Computed values

interstitial H in amorphous Ga-Zn oxide (Ga:Zn = 1:1), charge -1, with H bonded to Zn at 1.55 Å, Zn at 2.20 Å, and 2.52 Å from the nearest O
functional: r2SCAN meta-GGA
remark: a learned potential made the glass; this method's wavenumbers just missed their lab check
highest harmonic vibrational frequency of H: 1786 cm-1
net atomic charge of H from Bader analysis: -0.40 e

V_O containing one H in amorphous In_1Ga_3Zn_2O_x, q = +1, d(H–Zn) = 1.68 Å, d(H–In) = 2.05 Å, d_min(H···O) = 2.76 Å
functional: r2SCAN meta-GGA
remark: a learned potential made the glass; this method's wavenumbers just missed their lab check
highest harmonic vibrational frequency of H: 1340 cm-1
net atomic charge of H from Bader analysis: -0.46 e

H_i in a-In-Ga-Zn-O (In:Ga:Zn = 2:1:3), defect charge -1, H bridging two Zn at 1.65 and 1.73 Å, H to nearest O 2.20 Å
functional: r2SCAN meta-GGA
remark: a learned potential made the glass; this method's wavenumbers just missed their lab check
highest harmonic vibrational frequency of H: 1556 cm-1
net atomic charge of H from Bader analysis: -0.42 e

interstitial H in a-InGaZnO4 cooled at a rate of 270 K ps⁻¹, charge -1, with H bonded to Zn at 1.74 Å, In at 1.98 Å, Zn at 2.10 Å, and 2.43 Å from the nearest O
functional: r2SCAN meta-GGA
remark: a learned potential made the glass; this method's wavenumbers just missed their lab check
highest harmonic vibrational frequency of H: 1241 cm-1
net atomic charge of H from Bader analysis: -0.46 e

V_O containing one H in amorphous In_4Ga_2Zn_3O_x, q = -1, H–Ga = 1.52 Å, nearest O at 2.15 Å from H
functional: r2SCAN meta-GGA
remark: a learned potential made the glass; this method's wavenumbers just missed their lab check
highest harmonic vibrational frequency of H: 2148 cm-1
net atomic charge of H from Bader analysis: -0.42 e

O vacancy holding one H in amorphous In-Zn oxide (In:Zn = 1:5), defect charge -1, H bridging two Zn at 1.71 and 1.76 Å, H to nearest O 2.90 Å
functional: r2SCAN meta-GGA
remark: a learned potential made the glass; this method's wavenumbers just missed their lab check
highest harmonic vibrational frequency of H: 1343 cm-1
net atomic charge of H from Bader analysis: -0.47 e

H at an interstitial site in a-Ga2O3, defect charge -1, H bridging two Ga at 1.58 and 2.06 Å, H to nearest O 2.50 Å
functional: r2SCAN meta-GGA
remark: a learned potential made the glass; this method's wavenumbers just missed their lab check
highest harmonic vibrational frequency of H: 1861 cm-1
net atomic charge of H from Bader analysis: -0.43 e

O vacancy holding one H in amorphous Ga-Zn oxide (Ga:Zn = 1:2), q = +1, d(H–Ga) = 1.67 Å, d(H–Zn) = 1.97 Å, d_min(H···O) = 2.65 Å
functional: r2SCAN meta-GGA
remark: a learned potential made the glass; this method's wavenumbers just missed their lab check
highest harmonic vibrational frequency of H: 1420 cm-1
net atomic charge of H from Bader analysis: -0.47 e

an O vacancy holding one H in amorphous Ga-Zn oxide (Ga:Zn = 1:5), charge +1, with H bonded to Zn at 1.67 Å, Zn at 1.75 Å, and 2.67 Å from the nearest O
functional: r2SCAN meta-GGA
remark: a learned potential made the glass; this method's wavenumbers just missed their lab check
highest harmonic vibrational frequency of H: 1370 cm-1
net atomic charge of H from Bader analysis: -0.44 e

O vacancy holding one H in amorphous In-Zn oxide (In:Zn = 1:3), defect charge -1, H bridging two Zn at 1.65 and 1.68 Å, H to nearest O 2.53 Å
functional: r2SCAN meta-GGA
remark: a learned potential made the glass; this method's wavenumbers just missed their lab check
highest harmonic vibrational frequency of H: 1646 cm-1
net atomic charge of H from Bader analysis: -0.44 e

V_O containing one H in amorphous In_2Ga_1Zn_1O_x, q = +1, d(H–In) = 1.97, 2.11 Å, d(H–Zn) = 2.16 Å, nearest H···O = 2.61 Å
functional: r2SCAN meta-GGA
remark: a learned potential made the glass; this method's wavenumbers just missed their lab check
highest harmonic vibrational frequency of H: 1111 cm-1
net atomic charge of H from Bader analysis: -0.49 e

V_O containing one H in amorphous In_3Ga_1Zn_1O_x, q = -1, d(H–Zn) = 1.70, 1.81 Å, d(H–In) = 2.17 Å, nearest H···O = 2.57 Å
functional: r2SCAN meta-GGA
remark: a learned potential made the glass; this method's wavenumbers just missed their lab check
highest harmonic vibrational frequency of H: 1387 cm-1
net atomic charge of H from Bader analysis: -0.47 e

an O vacancy holding one H in amorphous In-Ga oxide (In:Ga = 2:1), charge +1, with H bonded to In at 1.94 Å, In at 1.94 Å, and 2.52 Å from the nearest O
functional: r2SCAN meta-GGA
remark: a learned potential made the glass; this method's wavenumbers just missed their lab check
highest harmonic vibrational frequency of H: 1301 cm-1
net atomic charge of H from Bader analysis: -0.49 e

H_i in a-In-Ga-Zn-O (In:Ga:Zn = 2:2:1), q = -1, d(H–Ga) = 1.78 Å, d(H–In) = 2.02 Å, d_min(H···O) = 2.44 Å
functional: r2SCAN meta-GGA
remark: a learned potential made the glass; this method's wavenumbers just missed their lab check
highest harmonic vibrational frequency of H: 1311 cm-1
net atomic charge of H from Bader analysis: -0.51 e

H_i in a-In-Ga-Zn-O (In:Ga:Zn = 1:4:1), q = -1, H–Ga = 1.56 Å, nearest O at 2.58 Å from H
functional: r2SCAN meta-GGA
remark: a learned potential made the glass; this method's wavenumbers just missed their lab check
highest harmonic vibrational frequency of H: 1926 cm-1
net atomic charge of H from Bader analysis: -0.40 e

V_O containing one H in amorphous In_1Ga_2Zn_1O_x, q = -1, H–Ga = 1.55 Å, nearest O at 2.51 Å from H
functional: r2SCAN meta-GGA
remark: a learned potential made the glass; this method's wavenumbers just missed their lab check
highest harmonic vibrational frequency of H: 1897 cm-1
net atomic charge of H from Bader analysis: -0.41 e